GaAs, substitutional O on the As site next to substitutional Si on the Ga site, charge +1, spin 1/2, about C1 symmetry, nucleus: As with 4 Ga at 2.44 to 2.46 Å, 2.46 Å from the atom with the most spin; PBEsol on HSE06 geometries (remark: this charge is never the stable one; the isotropic part lacks core polarization; in a test radical the isotropic part was over 25% off the all-electron value); isotropic ⁷⁵As hyperfine coupling a 59.3 MHz; axial ⁷⁵As hyperfine coupling b (A∥ = a + 2b) 13.9 MHz